First-principles data

Q: What does HSE06 give for triclinic Pd₄MgAs₂ (P1, no. 1) (remark: doubtful: the average over energy may be far from the value at the Fermi level itself, and can even change the other way)?
A: The DOS within ~0.4 eV of E_F is 0.299 states/eV per atom.

Task: estimate the r2SCAN result for Ga2Al2NP3 (Cm).
Answer: atomic volume 17.5 Å³ per atom

Q: What does LDA give for triclinic BiAuSbF₁₂ (P1, no. 1) (remark: doubtful: it includes the strain energy of another functional's geometry)?
A: The formation energy per atom is -1.84 eV atom⁻¹.

Q: What does PBEsol give for the (110) surface plane of CsCl-type PtSc (film 9.2 angstroms in thickness)?
A: The surface energy γ is 1.27 J m-2.